Calculated properties

YNi2B2C (yttrium nickel borocarbide) (#139), +2.4% biaxial strain in the (100) plane / r2SCAN / e-ph coupling constant: 0.971 / electron MFP at 300 K: 3.245 nm